Computed values

Ge1 O8 Si2 Sn1 in P1 (+3% (001) biaxial strain) was studied in PBE, where its calculated E<sub>gap</sub> equals 2.90 eV.